formula, space group, theory, result
LaCuZn4, P-6m2, r2SCAN meta-GGA, mass density 7.41 g/cm3; energy relative to competing phases 0 meV per atom; cohesive energy per atom 2.62 eV/atom; Fermi-level density of states 0.41 per eV per atom
rubidium hexafluorozirconate, P-3m1, HSE06 hybrid DFT, calculated energy band gap 9.12 eV
YRuB2, Pnma, r2SCAN meta-GGA, spin polarization of the current (negative for minority spin) 0.0 %; ħω_p (minimum over directions) 2.07 eV; largest principal value of the plasma frequency tensor 2.25 eV; ρ × λ 21.6 10⁻¹⁶ Ω m²; ρ0λ along the optimal transport axis 19.5 10⁻¹⁶ Ω m²; (ρλ)_max (worst axis) 24.5 10⁻¹⁶ Ω m²
Ba2BiNbO6, Fm-3m, "r2SCAN, averaged at 300 K", average hole effective mass 0.37 m_e